Computed values

crystal  functional  minimum Mg-Mg distance [Å]  closest Mg-O distance [Å]  minimum O-O distance [Å]
Σ5 (210)[001] symmetric tilt grain boundary in rock-salt MgO  r2SCAN  2.88  1.97  2.89